cubic MoGe3P5 [No. 195]
functional: r2SCAN+rVV10
net moment: 0.00 μB per atom

cubic HfOs3B(310) surface [No. 221]
functional: PBEsol
surface energy: 3.34 J/m²